First-principles data

Calculations on a surface Mo atom (bonded to H and 10 Mo, and to Si of the adsorbate; 0.1 Å above the adsorbate-free surface's top heavy atom; one of 2 alike) beside reacted SiH2I2 (split into Si (on Mo), 2 × H (on Mo) and 2 × I (on Mo)) on bare (110)-oriented molybdenum surface (surface coverage 0.89 nm⁻²) with r2SCAN+rVV10 (remark: other products may be lower) yield a d(Mo–H) of 2.01 angstrom, a lower end of the Mo–Mo bond-length range of 2.68 angstrom, a length of the longest molybdenum–molybdenum bond of 3.29 angstrom and a bond length between surface Mo and adsorbate Si of 2.43 angstrom.